Simulation summary

1. product complex for the gas-phase ligand-exchange reaction RuCl4 + Zn(C2H5)2 → Ru(C2H5)Cl3 + Zn(C2H5)Cl, multiplicity: singlet: ωB97X-D3(BJ) r(Cl-Zn) for the longer additional inter-reactant bond 2.56 angstrom, MBO(Cl–Zn) for the longer additional inter-reactant bond 0.25, Σq_Hirshfeld (atoms of reactant 1) -0.35 e